DFT results

crystal, symmetry, system, method, result
ordered InP0.25As0.75, Cm, "Si substituting for As (site 4 of 4), doped with 8.33% silicon", r2SCAN, lattice constant a 14.87 Å; lattice constant b 8.507 Å; lattice constant c 7.444 Å; mean distance from the doped site to its 4 nearest neighbours 2.578 Å; change in volume per atom -0.144 %
CoIrGeSi, P2_1, "neutral Ge-on-Si antisite defect, 32-atom host supercell", PBEsol, mean outward shift of the defect site's first shell of neighbours 0.034 Å; largest shift of a host atom 0.075 Å